Crystal	Space group	Method	Theoretical least direct gap [eV]
BaPtPuS3	Cmcm	HSE06 hybrid DFT	0.72